bare monoclinic-phase HfO$_{2}$ (-111) substrate, Hf atom (in C9H24HfN3; bonded to 3 N, and to 3 O of the surface) of the adsorbed product of the step Hf(NEtMe)4 → Hf(NEtMe)3* + NEtMe*, coverage = 0.76/nm2
functional: PBEsol ΔSCF on r²SCAN+rVV10 geometries
remark: its lab check passed, but had no case like this; the product may have lower forms; less sure for a transition metal in a compound
ΔBE(Hf 4f7/2) vs. the substrate peak: -0.38 eV